| compound | symmetry | theory | mean atomic volume [A^3/atom] |
|---|---|---|---|
| Ni2FeY3 | #123 | MACE-MPA-0 (machine-learned potential) | 19.6 |